First-principles data

Task: estimate the r2SCAN+rVV10 result for melt-quenched amorphous zinc germanium tungsten gallium oxide (Ge/(Zn+Ge+W+Ga) = 0.29, W/(Zn+Ge+W+Ga) = 0.2, Ga/(Zn+Ge+W+Ga) = 0.09) (remark: a learned potential made the glass).
Answer: density 5.401 g/cm³, Young's modulus 67.5 GPa, mean coordination of the cations 4.57, mean bond length 1.890 Å and formation energy -1.87 eV/atom

Task: estimate the r2SCAN+rVV10 result for melt-quenched amorphous silicon potassium zirconium oxide (K/(Si+K+Zr) = 0.2, Zr/(Si+K+Zr) = 0.06) (remark: a learned potential made the glass).
Answer: density 2.378 g/cm³, Young's modulus 48.1 GPa, mean coordination of the cations 4.69, mean bond length 2.049 Å and formation energy -2.94 eV/atom

Task: estimate the DFT (r2SCAN) result for a-Co-Si-P (13 at.% Si and 10 at.% P, balance Co) (remark: a learned potential made the glass).
Answer: density 7.920 g/cm³, mean coordination 12.1, mean bond length 2.487 Å and formation energy -0.115 eV/atom

Task: estimate the r2SCAN+rVV10 result for melt-quenched amorphous Sb-As-Te-S (20 at.% As, 18 at.% Te and 12 at.% S, balance Sb) (remark: a learned potential made the glass).
Answer: density 5.630 g/cm³, Young's modulus 29.3 GPa, mean coordination 2.84, mean bond length 2.748 Å and formation energy 0.0341 eV/atom

Q: What does r2SCAN+rVV10 give for amorphous Ti62Bi30Ge8 oxide (remark: a learned potential made the glass)?
A: The density is 5.652 g/cm³, the Young's modulus is 83.2 GPa, the mean coordination of the cations is 5.56, the mean bond length is 2.058 Å and the formation energy is -2.66 eV/atom.

Q: What does r2SCAN+rVV10 give for melt-quenched amorphous Se-S-Ge (40 at.% S and 5 at.% Ge, balance Se) (remark: a learned potential made the glass)?
A: The density is 3.374 g/cm³, the Young's modulus is 10.9 GPa, the mean coordination is 2.10, the mean bond length is 2.251 Å and the formation energy is 0.0561 eV/atom.

Task: estimate the r2SCAN+rVV10 result for melt-quenched amorphous Ge-Te-S (27 at.% Te and 23 at.% S, balance Ge) (remark: a learned potential made the glass).
Answer: density 4.812 g/cm³, Young's modulus 33.8 GPa, mean coordination 2.99, mean bond length 2.543 Å and formation energy -0.0401 eV/atom

Q: What does r2SCAN+rVV10 give for melt-quenched amorphous SiLaON (29.3 at.% Si, 7.3 at.% La, 50.7 at.% O and 12.7 at.% N) (remark: a learned potential made the glass)?
A: The density is 3.435 g/cm³, the Young's modulus is 87.9 GPa, the mean coordination of the cations is 4.57, the mean bond length is 1.921 Å and the formation energy is -2.70 eV/atom.